The (0 0 1) face of HgAg2GeTe4 in I-42m was studied in r2SCAN+rVV10, where its surface formation energy equals 0.3 J/m^2. The (1 2 3) face of AlCu8Si2 in Immm was studied in r2SCAN meta-GGA, where its surface formation energy equals 1.3 J/m^2.